Task: estimate the r2SCAN+rVV10 result for a (001) slab of CrB-type ZrSi.
Answer: work function 3.62 eV

Task: estimate the DFT-r2SCAN result for La2ThAl4 [Immm].
Answer: density 5.42 g/cm³, energy above competing phases 37 meV/atom, cohesive energy 4.47 eV/atom and states at Fermi level 0.67 per eV per atom